Computed values

HSE06+D3(BJ) gives CH5NO2 (Pc) (at 4 GPa) an average volume per atom of 7.4 Å³/atom.
SCAN+rVV10 predicts that GePbC3 (R-3m, no. 166) has an average volume per atom of 13.3 Å³/atom.
GGA-PBEsol gives MgHgTe2 (P-4m2, no. 115) an average volume per atom of 33.9 Å³/atom.
HSE predicts that ScCoIr2B2 (Cccm) (+2% biaxial strain in the (010) plane) has an average volume per atom of 12.2 Å³/atom.